{"formula": "SiO2/Si(001) (model 3)", "case": "Si atom (bonded to 3 O at 1.62 to 1.63 Å and 1 Si at 2.33 Å; 0.5 Å into the Si from the interface) in a stack", "xc": "HSE06 ΔSCF", "remark": "atoms' shifts narrowly missed their lab check; one small model of the interface; the frozen core made Si's shifts 12% too large in test molecules", "core-level Si 2p binding-energy shift (relative to the mean line inside the Si) [eV]": 2.18}